Simulation summary

HSE06 predicts that YBa2Ag3O6 in P4/mmm (at 4 GPa) has an electronic DOS in a window of about ±0.4 eV centered on the Fermi energy of 0.082 states/eV per atom.
rev-vdW-DF2 predicts that monoclinic PtSi2O4 in P2_1/c (-1% uniaxial strain along [100]) has a theoretical smallest valence-to-conduction band gap at the same k-point of 0.923 eV.
MS-B86bl gives trigonal GeIrF6 in P-3 (remark: doubtful: it includes the strain energy of another functional's geometry) a formation energy of -1.5 eV per atom.
PBEsol+DMFT gives orthorhombic FeCo3Ni4 in Immm (on the lattice of FePt3Ni4) a highest long-lived on-site d-electron moment in the paramagnetic (PM) phase of 2.696 Bohr magnetons and a max. instantaneous d moment of 2.874 Bohr magnetons.
r2SCAN predicts that orthorhombic AgCu2GaS4 in Pmn2_1 has a theoretical bandgap of 0.0 eV.
LDA gives Sr2SnI6 in R-3m a softest optical mode frequency at q = 0 (negative if unstable) of 17.42 cm⁻¹.
BEEF-vdW gives trigonal Ga6NP4As in P3m1 a formation energy of -0.3 eV per atom.
HSE06 predicts that rhombohedral LiMgSeH in R-3m has a theoretical bandgap of 3.7 eV.
vdW-DF-cx gives orthorhombic In5PAs4 in Imm2 (+2.25% biaxial strain in the (100) plane) a strain energy per atom of 9.308 meV per atom and a mean in-plane stress σ_∥ (positive = tensile) of 2.281 GPa.
PET-OMat-S (machine-learned potential) predicts that CrMnPt6 in P4/mmm has a formation energy of -0.3 eV per atom.
N12 predicts that Cu2SnSiP4 in C2 (remark: doubtful: the average over energy may be far from the value at the Fermi level itself, and can even change the other way) has an electronic DOS in a window of about ±0.4 eV centered on the Fermi energy of 0.456 states/eV per atom.
PBEsol predicts that trigonal NiCu10Al3 in P3m1 has a formation energy of 0.0 eV per atom.